crystal  space group  case  theory  result
K3Ca2RhO6  C2/m, monoclinic  -  r2SCAN meta-GGA  hole mass (along b) 4.7 m_e; hole mass (at 4° from a) 9.7 m_e
KInGa2Cl8  P-3m1, trigonal  -  HSE06 hybrid DFT  computed least direct gap 4.91 eV; computed band gap with spin-orbit coupling 4.54 eV
NaLiRuCl6  P-31c  -  r2SCAN meta-GGA  mean Bader charge (Na) 0.89 e; mean Bader charge (Li) 0.91 e; mean Bader charge (Ru) 1.45 e; mean Bader charge (Cl) -0.54 e
antiperovskite Co3SnC  -  -  r2SCAN meta-GGA  plasma frequency 2.60 eV; rms Fermi velocity 3.00 ×10⁵ m/s; resistivity times mean free path 23.0 ×10⁻¹⁶ Ω m²; spin polarisation of current 7 %
Sr2CuO2Br  R-3m, rhombohedral  -  r2SCAN meta-GGA  hole mass (in the ab plane) 12 m_e
SrMg5Ni2  Immm, orthorhombic  -  r2SCAN meta-GGA  elastic constant (C11) 63.9 GPa; elastic constant (C12) 34.1 GPa; elastic constant (C13) 32.1 GPa; elastic constant (C22) 85.9 GPa; elastic constant (C23) 29.1 GPa; elastic constant (C33) 59.8 GPa
Rh2FeIn  P4/mmm, tetragonal  -  r2SCAN meta-GGA  electrons per atom (filled shells, In 5p) 2.2; band centre from the Fermi level (filled shells, In 5p) -4.05 eV
In2VF4  I4/mmm  -  r²SCAN+U shifted to the HSE06 gap  refractive index at 589 nm (across c) 2.18; refractive index at 589 nm (along c) 2.20
HfPdPtAl  F-43m, cubic  -  r2SCAN meta-GGA  plasma frequency 5.10 eV; rms Fermi velocity 5.75 ×10⁵ m/s; resistivity times mean free path 11.3 ×10⁻¹⁶ Ω m²
BaMn2F6  P-31m, trigonal  -  r²SCAN+U  hole mass (in the ab plane) 7.5 m_e
PdSb2  Pa-3, cubic  Mössbauer hyperfine parameters of 121Sb  r2SCAN meta-GGA  isomer shift against InSb (Sb) -1.13 mm/s; quadrupole coupling (Sb) -2.16 mm/s; field gradient Vzz (Sb) 4.93 ×10²¹ V/m²; field gradient's asymmetry (Sb) 0.00
ordered CaTe0.5Se0.25S0.25  P2/m, monoclinic  -  r²SCAN+rVV10  electrons per atom (filled shells, S 3p) 5.4; band centre from the valence band top (filled shells, S 3p) -2.49 eV
ScWTcOs  F-43m, cubic  -  r2SCAN meta-GGA  interband ε2 (3 eV) 32; interband ε2 (5 eV) 13
CoPtCl6  C2/c  -  r²SCAN+U+rVV10  sizes of spin moments (with spin-orbit coupling, Co) 2.67 μB
InSn2Sb3  I4/mmm  -  r²SCAN+rVV10  colour CIELAB (L*) 92; colour CIELAB (a*) -1; colour CIELAB (b*) 0.00; colour CIELAB (C*) 1
Ti3NiC  Cmcm, orthorhombic  -  r2SCAN meta-GGA  shear modulus 88.6 GPa; Young's modulus 227 GPa; Poisson ratio 0.28; density 5.41 g/cm³; hydrostatic bulk modulus 174 GPa; universal anisotropy index 0.17